First-principles data

GeIrSe (space group Pbca) by r2SCAN+rVV10 => bulk elastic modulus 152 GPa
Hf2ReRh (space group Fm-3m) by r2SCAN meta-GGA => volumetric mass density 15.63 g cm⁻³, energy above the lowest-energy combination of other phases 25 meV/atom, atomization energy per atom 7.16 eV per atom, N(E<sub>F</sub>) 0.20 per eV per atom
tetragonal Cr<sub>2</sub>AlSi<sub>3</sub> (space group P4mm, no. 99) by r2SCAN meta-GGA (remark: the magnetic order is undecided) => maximum atomic magnetic moment μ<sub>max</sub> 0.77 μ_B, magnetization 0.16 T, absolute spin polarisation at the Fermi level 89 %, energy advantage of parallel spin alignment over the best alternative arrangement 2 meV per magnetic atom
Ti3ZnO (space group Cmcm) by linear response in r2SCAN => electron-phonon interaction constant λ 0.42
orthorhombic BeSiS<sub>3</sub> (space group C222<sub>1</sub>, no. 20), bands: hse06, direction: fastest, kelvin: 300, field: 20, length: 50, height: 0.4 by ensemble Monte Carlo (on r2SCAN's valleys corrected by HSE06, with an input set by hand) (remark: with an input chosen by hand) => Monte Carlo electron mobility along the field 410 cm²/(V s)
monoclinic Nd<sub>3</sub>Ni<sub>2</sub>Sb<sub>3</sub>O<sub>14</sub> (space group C2, no. 5), temperature: 300 by r2SCAN+U => 4-phonon to total scattering rate ratio τ<sub>4ph</sub>⁻¹/τ<sub>tot</sub>⁻¹ for heat-carrying modes (phonon BTE, r2SCAN+U, 300 K) 4.8 %, mean free path at which the normalized cumulative κ<sub>ph</sub> reaches 0.5 at 300 K in r²SCAN+U BTE calculations 69.2 nm
orthorhombic CdBe<sub>2</sub>Te<sub>3</sub> (space group Cmc2<sub>1</sub>, no. 36) by r2SCAN+rVV10 => elastic shear modulus 29 GPa, elastic modulus 73 GPa
orthorhombic K<sub>2</sub>AuAl<sub>3</sub>Te<sub>6</sub> (space group Ibam, no. 72) by r2SCAN meta-GGA => atomic volume 32.4 Å³/atom
monoclinic ZnAs<sub>2</sub>Cl<sub>2</sub> (space group P2/m, no. 10) by rev-vdW-DF2 => atomic volume 25.4 Å³/atom
orthorhombic CoNi<sub>2</sub> (space group Immm, no. 71) by OFR2 => atomic volume 10.4 Å³/atom
monoclinic Sn<sub>5</sub>SiO<sub>3</sub> (space group P2<sub>1</sub>, no. 4) by DFT (PBEsol) => enthalpy of formation -1.14 eV per atom
orthorhombic MnTiO<sub>4</sub> (space group Cmmm, no. 65) by HSE06, on the structure from r2SCAN+U, of the electrons alone, at long wavelengths => refractive index n (HSE06) 2.679, birefringence Δn calculated with HSE06 0.294
rhombohedral Re<sub>3</sub>H (space group R-3c, no. 167) by r2SCAN meta-GGA => volumetric mass density 20.30 g cm⁻³, energy above the lowest-energy combination of other phases 25 meV/atom, atomization energy per atom 6.22 eV per atom, N(E<sub>F</sub>) 0.42 per eV per atom
tetragonal Nb<sub>8</sub>CuCd (space group P4mm, no. 99) by r2SCAN meta-GGA => net spin moment 0.00 μ_B/atom
cubic LiScSn (space group F-43m, no. 216) by HSE06 hybrid DFT => calculated electronic band gap 1.03 eV
orthorhombic MnPt<sub>3</sub>O<sub>6</sub> (space group Cmmm, no. 65), temperature: 300 by Boltzmann equation in PET-OMat, on a structure that the potential relaxed and DFT didn't => coherence (tunnelling) conductivity normalised to total κ<sub>L</sub> at 300 K (BTE, MLIP force constants) 0.51 %, four-phonon scattering fraction for heat-carrying phonons at 300 K (BTE, MLIP) 6.0 %, phonon mean free path at 50% cumulative lattice thermal conductivity at 300 K (BTE, machine-learning potential) 119.2 nm, a-axis lattice thermal conductivity at 300 K (BTE, machine-learned potential) 31.34 W m⁻¹ K⁻¹, BTE-calculated LTC along the b axis at 300 K using a machine-learning force field (MLFF) 22.70 W m⁻¹ K⁻¹, c-axis lattice thermal conductivity at 300 K from the Boltzmann transport equation with a machine-learned potential 40.39 W m⁻¹ K⁻¹
tetragonal Pb<sub>4</sub>HfTi<sub>3</sub>O<sub>12</sub> (space group I4mm, no. 107) by HSE06 hybrid DFT => calculated electronic band gap 3.43 eV
trigonal TiMoTeSeS<sub>2</sub> (space group P-3m1, no. 164), temperature: 300, bands: hse06 by derived from Boltzmann transport at a constant relaxation time (r2SCAN's bands fitted to HSE06's, with spin-orbit coupling), and from Boltzmann transport with scattering in proportion to the density of states (r2SCAN's bands fitted to HSE06's, with spin-orbit coupling) => intrinsic (undoped) Seebeck coefficient S at 300 K (consensus of both models) -7 μV/K
Ta12C7N (space group R3) by r2SCAN meta-GGA => atomic volume 12.7 Å³/atom
BaLaInSe4 (space group P21) by r2SCAN+rVV10 => enthalpy of formation -1.76 eV per atom
orthorhombic ordered SnTe<sub>0.5</sub>S<sub>0.5</sub> (space group Pmn2<sub>1</sub>, no. 31), temperature: 300 by r2SCAN+rVV10 => lattice thermal conductivity along the most conductive direction at 300 K (BTE, r2SCAN) 2.15 W m⁻¹ K⁻¹, average lattice thermal conductivity κ<sub>L</sub> at 300 K without isotope scattering (Boltzmann transport equation, r2SCAN) 1.22 W m⁻¹ K⁻¹, 4ph scattering rate Γ<sub>4ph</sub> normalised by the total rate for heat-carrying modes at 300 K (BTE with r2SCAN force constants) 14.5 %, mean free path above which phonons carry half of the heat at 300 K (Boltzmann transport, r²SCAN) 8.0 nm, κ<sub>ph</sub>,a (300 K, r2SCAN BTE) 2.15 W m⁻¹ K⁻¹, lattice thermal conductivity along the b axis at 300 K (BTE, r2SCAN) 0.42 W m⁻¹ K⁻¹
monoclinic TiTa<sub>2</sub>O<sub>7</sub> (space group C2/m, no. 12) by r2SCAN+U => net spin moment 0.00 μ_B/atom
NiAs-type IrSn (space group P63/mmc) by r2SCAN meta-GGA => elastic shear modulus 63 GPa, elastic modulus 169 GPa
monoclinic calcium metavanadate (space group C2/m, no. 12) by r2SCAN meta-GGA => atomic volume 14.2 Å³/atom